DFT results

r2SCAN meta-GGA run on ordered In0.25Al0.75As0.5P0.5 (space group No. 6), with the lattice vectors of GaAl3As2P2 (remark: doubtful) finished: electron effective mass m* = 0.32 m_e
HSE06+D3 run on GeIF3 (space group No. 36), at a pressure of 3 GPa finished: electron effective mass m* = 0.52 m_e
r2SCAN meta-GGA run on YAuSnS3 (yttrium gold tin sulfide) (space group No. 63), under biaxial strain of +1.5% in the (001) plane, other dimensions fixed finished: electron effective mass m* = 0.44 m_e
r2SCAN meta-GGA run on 2H-gallium(III) arsenide, under +5.4% shear between [0001] and [1-100] finished: electron effective mass m* = 0.05 m_e; vs measured: unstrained GaAs (cubic, F-43m): electron mass = 0.067 m_e (300 K)
HISS run on C34H20F4O2 (space group No. 2), at a pressure of 1.5 GPa (remark: doubtful) finished: electron effective mass m* = 2.26 m_e
TASK run on R-Nb2O5 (space group C2/m), +2% biaxial strain in the (010) plane finished: electron effective mass m* = 0.76 m_e; vs measured: unstrained Nb2O5 (phase not stated): electron mass = 3 m_e (density-of-states)
r2SCAN+D3(BJ) run on C7H9NO2Se (space group No. 1) (remark: doubtful) finished: electron effective mass m* = 2.88 m_e
r2SCAN meta-GGA run on ordered Sn0.8Ge0.2S0.8Se1.2 (space group No. 156) (remark: doubtful: the gap is so narrow that the bands may be inverted) finished: electron effective mass m* = 0.53 m_e